zinc-blende GeSi [F-43m], Zr on Si's site / DFT-r2SCAN / Bader charge of the Zr atom (defect charge 0): 1.47 e
(100) surface of β-ZrF4, top Zr atom (originally bonded to 6 F) carrying 4 CF3COO (the surface has 4 F fewer), 1.54 nm² supercell / r2SCAN+rVV10 (remark: a state may be metastable) / Bader charge of the Zr atom: 2.91 e / total Bader charge of the ligands: -2.75 e / outward displacement of the Zr atom: 0.19 Å / length of the Zr atom's shortest bond to the surface: 2.11 Å / number of the Zr atom's remaining bonds to the surface: 5
LiNbO3-type LiTaO3, Zr incorporated on the Li sublattice / DFT-r2SCAN / Bader charge of the Zr atom (defect charge +3): 2.67 e / Bader charge of the Zr atom (defect charge +1): 2.31 e
tellurantimony (Sb2Te3), Zr incorporated on the Sb sublattice / r2SCAN+rVV10 / Bader charge of the Zr atom (defect charge +1): 1.76 e
(100) surface of β-ZrF4, top Zr atom (originally bonded to 6 F) carrying 4 C2H5 (the surface has 4 F fewer), 1.54 nm² supercell / r2SCAN+rVV10 / Bader charge of the Zr atom: 2.25 e / total Bader charge of the ligands: -1.98 e / outward displacement of the Zr atom: 1.71 Å / length of the Zr atom's shortest bond to the surface: 2.21 Å / number of the Zr atom's remaining bonds to the surface: 2
zinc-blende CdS [F-43m], Zr on Cd's site / DFT-r2SCAN / Bader charge of the Zr atom (defect charge +2): 2.15 e
cristobalite-like GeSe2 [I-42d], Zr incorporated on the Ge sublattice / r2SCAN+rVV10 / Bader charge of the Zr atom (defect charge 0): 1.95 e / Bader charge of the Zr atom (defect charge -2): 1.95 e
clean m-ZrO2(-111), top Zr atom (originally bonded to 6 O) carrying 4 HCOO (the surface has 4 H on its O atoms), 1.33 nm² supercell / r2SCAN+rVV10 (remark: a state may be metastable) / Bader charge of the Zr atom: 2.74 e / total Bader charge of the ligands: -3.01 e / outward displacement of the Zr atom: 0.27 Å / length of the Zr atom's shortest bond to the surface: 2.15 Å / number of the Zr atom's remaining bonds to the surface: 5